DFT results

Within transition-state theory on r²SCAN+rVV10 (no better than guessing on published processes), the initial uptake of bis(diethylamino)silane with no inhibitor on bare W(110) versus amorphous Si₃N₄ with surface densities of 4.3 nm⁻² NH₂ and 4.3 nm⁻² NH (P_prec = 10 Pa) (remark: this method missed its lab check on sticking probabilities; first steps on ideal surfaces, not a film's selectivity; one patch of a glass that a learned potential made; the slab has a lower form; this approach missed its lab check on selectivity; uptake on W(110) may be too high) is found to have a base-10 logarithm of the uptake rate on W(110) relative to Si₃N₄ at 150 °C of 13.0, a base-10 logarithm of the uptake rate on W(110) relative to Si₃N₄ at 250 °C of 11.9 and a base-10 logarithm of the uptake rate on W(110) relative to Si₃N₄ at 350 °C of 11.2.